Computed values

Task: estimate the GGA-PBEsol result for alpha-caesium chloride (+1.5% (001) biaxial strain, out-of-plane dimension fixed).
Answer: ε_s 9.2
Experimentally, unstrained CsCl (Pm-3m) has a static permittivity of 6.95.

Task: estimate the GGA-PBEsol result for rhombohedral Sr2AlTaO6 (strontium aluminum tantalate) (#148).
Answer: ε_s 24.8
In the lab, Sr(Al0.5Ta0.5)O3 (cubic, Fm-3m) shows a static permittivity of 11.78 (ordered).

Q: What does GGA-PBE give for zinc blende beryllium sulphide (#216) (under uniaxial strain of -3% in the [001] direction)?
A: The ε_s is 7.3.

Task: estimate the GGA-PBE result for rhombohedral ordered Mg0.5Zn0.5O (#166) (under uniaxial strain of +4.5% in the [0001] direction).
Answer: ε_s 22.1

Q: What does GGA-PBEsol give for GeSiN2O (P21) (+1.5% biaxial strain in the (010) plane)?
A: The ε_s is 6.9.

Q: What does GGA-PBE give for RbKCl2 (P4/mmm)?
A: The ε_s is 9.5.

Task: estimate the GGA-PBEsol result for rutile-type zirconium oxide (biaxially strained by +1% in the (001) plane).
Answer: ε_s 37.3
Experimentally, ZrO2 (phase not stated) has a static permittivity of 25 (gate dielectric).

Task: estimate the GGA-PBE result for β-Si3N4 (P63/m) (-0.5% uniaxial strain along [0001]).
Answer: ε_s 8.1
When unstrained Si3N4 (P63/m) is measured, the static permittivity is 7.9 (ceramic, hot-pressed, at 10 GHz).

Q: What does GGA-PBEsol give for wurtzite GaP (P63mc) (-0.75% biaxial strain in the (0001) plane)?
A: The ε_s is 12.2.
As measured, unstrained GaP (zincblende, F-43m) has a static permittivity of 11.1 (298 K).

Task: estimate the AM05 result for B1 sodium iodide.
Answer: ε_s 8.3
In the lab, it shows a static permittivity of 7.304 (300 K).

Task: estimate the GGA-PBEsol result for Ge3N4 (I-43d).
Answer: ε_s 12.3
In the lab, Ge3N4 (amorphous) shows a static permittivity of 8 (film, vapor deposited, average over growth temperatures).

Task: estimate the GGA-PBE result for orthorhombic ordered Hf0.5Zr0.5O2 (#65) (+3% uniaxial deformation along [001], cell otherwise fixed).
Answer: ε_s 46.4
As measured, Hf0.5Zr0.5O2 (alloy, Pca21) has a static permittivity of 36 (10 nm film, 1 kHz, zero bias, oxygen-rich (10 s ozone dose), ferroelectric, small-signal capacitance).

Task: estimate the GGA-PBEsol result for tetragonal GeO2 (germanium oxide) (#141) (using the TiO2 cell parameters).
Answer: ε_s 14.0
Experimentally, unstrained GeO2 (phase not stated) has a static permittivity of 7.44 (in the basal plane, 298 K, infrared).

Q: What does GGA-PBEsol give for orthorhombic CdZn4SSe4 (#44) (remark: doubtful)?
A: The ε_s is 10.3.

Task: estimate the r²SCAN result for trigonal GaAl2B3N6 (#156) (shear strain of +1.5% between the [11-20] and [1-100] directions).
Answer: ε_s 10.3

Q: What does GGA-PBEsol give for trigonal LuScO3 (lutetium scandium oxide) (#156)?
A: The ε_s is 22.8.

Q: What does GGA-PBE give for zinc blende ZnS (#216) (biaxially strained by +1% in the (111) plane)?
A: The ε_s is 9.6.
When unstrained ZnS (β, F-43m) is measured, the static permittivity is 8.3.

Q: What does GGA-PBEsol give for tetragonal ordered Mg0.75Zn0.25O (#123) (under 10 GPa pressure)?
A: The ε_s is 10.6.

Task: estimate the GGA-PBEsol result for wurtzite magnesia (+3% (11-20) biaxial strain, out-of-plane dimension fixed).
Answer: ε_s 6.5
In the lab, unstrained MgO (periclase, Fm-3m) shows a static permittivity of 9.65 (at 1 MHz).

Q: What does GGA-PBEsol give for monoclinic PbSi7C8 (#6) (remark: doubtful)?
A: The ε_s is 11.8.

Q: What does GGA-PBEsol give for cubic Cs2AgBiBr6 (CABB) (#225) (-2.25% uniaxial deformation along [111], cell otherwise fixed)?
A: The ε_s is 14.2.

Q: What does PBE+D3(BJ) give for O1-NiO2 (P-3m1) (-1% biaxial strain in the (0001) plane) (remark: doubtful)?
A: The ε_s is 15.0.

Q: What does LDA give for CaTiO3 (P4mm)?
A: The ε_s is 52.0.
Experimentally, CaTiO3 (perovskite, Pnma) has a static permittivity of 165 (ceramic, 298 K, 0 to 10 MHz).

Task: estimate the GGA-PBE result for trigonal Mg4S2SeTe (#156) (-4.5% (0001) biaxial strain, out-of-plane dimension fixed) (remark: doubtful).
Answer: ε_s 6.9

Task: estimate the GGA-PBEsol result for sinoite (disilicon dinitride oxide) (biaxially strained by -1.5% in the (001) plane).
Answer: ε_s 6.2
Measurements on unstrained Si2N2O (orthorhombic, Cmc21) find a static permittivity of 6.1 (ceramic, sintered with Li2O additive).

Q: What does PBE+D3(BJ) give for trigonal ordered WS1.5Se0.5 (#156) (biaxially strained by -1.2% in the (0001) plane)?
A: The ε_s is 12.1.

Task: estimate the GGA-PBEsol result for trigonal LaLuO3 (lanthanum lutetium oxide) (#156).
Answer: ε_s 21.2
In the lab, LaLuO3 (perovskite, Pnma) shows a static permittivity of 22 (single crystal).

Task: estimate the GGA-PBE result for ilmenite sodium metaantimonate (#148) (+2.4% (0001) biaxial strain, out-of-plane dimension fixed).
Answer: ε_s 8.9

Task: estimate the GGA-PBE result for hexagonal GaN (gallium(III) nitride) (#194).
Answer: ε_s 69.7
When GaN (hexagonal, P63mc) is measured, the static permittivity is 9 (298 K).

Task: estimate the PBE+D3(BJ) result for trigonal Se (P3221) (+2.4% biaxial strain in the (0001) plane) (remark: doubtful).
Answer: ε_s 20.7
When unstrained Se (hexagonal, P3121) is measured, the static permittivity is 8.5 (300 K).

Task: estimate the GGA-PBE result for Y2GeSiO7 (Cm).
Answer: ε_s 10.4

Q: What does GGA-PBEsol give for tetragonal KN3 (potassium azide) (#123)?
A: The ε_s is 6.4.
Experimentally, KN3 (I4/mcm) has a static permittivity of 6.9.